Computed values

[r2SCAN+rVV10] tetragonal Ni1 Ta1 (P4/nmm, #129): formation enthalpy = -0.24 eV/atom
[r²SCAN] monoclinic As3 Ga1 In4 P2 (C2, #5): formation enthalpy = -0.40 eV/atom
[HSE] rhombohedral Ag4 Ca1 Ga2 Zn1 (R-3m, #166) (remark: doubtful: it includes the strain energy of another functional's geometry): formation enthalpy = -0.12 eV/atom
[GGA-PBEsol] orthorhombic Cr1 Ru2 (Pnma, #62): formation enthalpy = 0.08 eV/atom
[r2SCAN+SOC] MgPd2Cu (Fm-3m) (remark: doubtful: it includes the strain energy of another functional's geometry): formation enthalpy = -0.48 eV/atom
[HSE] triclinic Cu13 Pt2 (P-1, #2) (remark: doubtful: it includes the strain energy of another functional's geometry): formation enthalpy = -0.08 eV/atom
[r²SCAN] Co6HfZr2Si6 (I4/mmm): formation enthalpy = -0.74 eV/atom
[r²SCAN] orthorhombic Co6 Rh2 Ru1 (Immm, #71) (remark: doubtful: it includes the strain energy of another functional's geometry): formation enthalpy = 0.33 eV/atom
[MACE-MPA-0 (machine-learned potential)] Cu4In5Sn3 (I-42m): formation enthalpy = 0.00 eV/atom
[r2SCAN+D3(BJ)+SOC] monoclinic Bi1 In1 S1 (C2/m, #12), sheet, 1 layer: formation enthalpy = -0.34 eV/atom
[WC] K4H4SeS3 (P1) (remark: doubtful: it includes the strain energy of another functional's geometry): formation enthalpy = -0.73 eV/atom
[r2SCAN+D4+SOC] tetragonal Ag3 Te1 (I4/mmm, #139) (remark: doubtful: it includes the strain energy of another functional's geometry): formation enthalpy = 0.03 eV/atom
[HSE] orthorhombic Ag2 F5 H2 (Immm, #71) (remark: doubtful: it includes the strain energy of another functional's geometry): formation enthalpy = -1.29 eV/atom
[LDA] cubic Cr1 F6 Na1 (Fm-3m, #225) (remark: doubtful: it includes the strain energy of another functional's geometry): formation enthalpy = -2.58 eV/atom
[SG4] orthorhombic Cd1 Cu4 Hg1 Sn2 Te8 (Amm2, #38): formation enthalpy = -0.12 eV/atom
[r²SCAN] monoclinic Ge5 Si1 (P2_1/m, #11): formation enthalpy = 0.01 eV/atom
[TM] In3GaSe3S (Pm) (remark: doubtful: it includes the strain energy of another functional's geometry): formation enthalpy = -0.52 eV/atom
[LDA] CuBr2 (C2/m), sheet, 1 layer (remark: doubtful: it includes the strain energy of another functional's geometry): formation enthalpy = -0.50 eV/atom
[HSE] tetragonal Hg1 Se4 Si1 Tl2 (I-42m, #121) (remark: doubtful: it includes the strain energy of another functional's geometry): formation enthalpy = -0.47 eV/atom
[GGA-PBEsol] tetragonal Ba6 Ca1 Mg1 (I4/mmm, #139): formation enthalpy = 0.02 eV/atom
[r²SCAN] orthorhombic Mg4 Pb1 Se5 (Imm2, #44): formation enthalpy = -1.24 eV/atom
[HSE] SrCaNH (Imma): formation enthalpy = -0.70 eV/atom
[GGA-PBEsol] monoclinic As1 Fe1 Pt1 Sb1 Zr2 (Cc, #9): formation enthalpy = -0.85 eV/atom
[r²SCAN] CaFeSn3 (I4mm) (remark: doubtful: it includes the strain energy of another functional's geometry): formation enthalpy = -0.11 eV/atom
[HSE] orthorhombic As2 Ca1 Cu2 F2 Pb1 (Imma, #74): formation enthalpy = -1.33 eV/atom
[LDA] rhombohedral Ag4 Cu1 S2 (R-3m, #166) (remark: doubtful: it includes the strain energy of another functional's geometry): formation enthalpy = 0.00 eV/atom
[mBEEF] orthorhombic Bi4 O4 S1 Te1 (Cmmm, #65) (remark: doubtful: it includes the strain energy of another functional's geometry): formation enthalpy = -0.89 eV/atom
[optPBE-vdW] Ta8Rh2GaSn (P422): formation enthalpy = -0.10 eV/atom
[SCAN] rhombohedral Ge3 Se3 Sn1 Te1 (R3m, #160) (remark: doubtful: it includes the strain energy of another functional's geometry): formation enthalpy = -0.18 eV/atom
[WC] orthorhombic Br3 Cl3 K2 S1 (Fmm2, #42): formation enthalpy = -1.00 eV/atom
[r2SCAN-L] rhombohedral P1 Sr2 (R-3m, #166) (remark: doubtful: it includes the strain energy of another functional's geometry): formation enthalpy = -0.97 eV/atom
[GGA-PBEsol] orthorhombic Ca2 Ga2 O5 (Ima2, #46): formation enthalpy = -2.50 eV/atom